DFT results

transition-state theory on r2SCAN+rVV10 (no better than guessing on published processes) gives the initial uptake of tricarbonyl(trimethylenemethane)ruthenium after the inhibitor benzenethiol (100 Pa; a layer with a one-molecule gap in each cell wherever it stays) on clean Ru(0001) vs. SiOCH modelled as methylated a-SiO₂ with 2.8 Si-CH₃/nm² and 1.4 OH/nm² (at 10 Pa precursor) (remark: this method missed its lab check on sticking probabilities; first steps on ideal surfaces, not a film's selectivity; one patch of a glass that a learned potential made; the limits are for a further step that takes 1 s or no time; the slab may have a lower form; this approach missed its lab check on selectivity; uptake on Ru(0001) may be too high; uptake on SiOCH may be too low) a lower limit of log10 of the uptake-rate ratio Ru(0001)/SiOCH at 250 °C of 9.7, a lower limit of log10 of the uptake-rate ratio Ru(0001)/SiOCH at 350 °C of 8.9, an upper limit of log10(R_Ru(0001)/R_SiOCH) for uptake at 250 °C of 11.1 and an upper limit of log10(R_Ru(0001)/R_SiOCH) for uptake at 350 °C of 12.2.